| formula | symmetry | method | volume [Å³ per atom] |
|---|---|---|---|
| MgMn3Mo4O16 (magnesium manganese molybdenum oxide) | Cm, monoclinic | r2SCAN+U | 14 |